Simulation summary

GFN1-xTB (tight binding) gives B1 GaAs a polycrystalline longitudinal sound velocity of 3.920 km s⁻¹, a transverse wave speed c$_T$ in a polycrystalline solid of 1.776 km s⁻¹ and an elastic-constant Debye temperature T$_D$ of 221.0 K. When GaAs (F-43m) is measured, the longitudinal speed of sound is 5150 m/s and the transverse speed of sound is 3.35 km/s (single crystal, 300 K, piezoelectrically active shear mode). When GaAs (zincblende, F-43m) is measured, the Debye temperature is 344 K (300 K). r²SCAN gives SnPb$_2$Si$_3$Ge$_6$ (P31m) an a of 7.191 Å, a c-axis length of 6.906 Å, a mass density of 5.655 g cm⁻³, a mean NN distance of 2.516 Å, a shortest Pb–neighbor distance in the first coordination shell of 2.647 Å and a first-shell Pb bond distance (max.) of 2.678 Å. GGA-PBEsol gives SnGe$_7$ (Amm2) (-2% uniaxial strain along [100]) an atomic volume of 24.1 Å³ per atom. GGA-PBE predicts that Li2SeO4 (Cmcm) (on the lattice of Li2SO4) has a conduction-band effective mass of 0.78 m0.